We ran r2SCAN with semicore states on the 24 Zn atoms in InGaZnO4 quenched into the amorphous state at 270 K ps⁻¹ (defect-free quenched configuration #5) (remark: such values missed their lab check; a learned potential made the glass) and found that its mean size of the quadrupole coupling C_Q of ⁶⁷Zn (over all) is 23.1 MHz, its mean size of the quadrupole coupling C_Q of ⁶⁷Zn (over the 21 bonded to 4 O) is 23.0 MHz and its mean size of the quadrupole coupling C_Q of ⁶⁷Zn (over the 3 bonded to 5 O) is 23.6 MHz.